First-principles data

crystal  symmetry  case  functional  remark  core-level Mo 3d binding-energy shift (relative to the perfect crystal) [eV]
2H-MoS2  P63/mmc  interstitial H, 2H polytype, at the measured lattice, charge -1, atom: Mo with 6 S at 2.36 to 2.74 Å, 4.2 Å from the defect  HSE06 ΔSCF on r2SCAN geometries  such values missed their lab check, which had only other elements  -1.25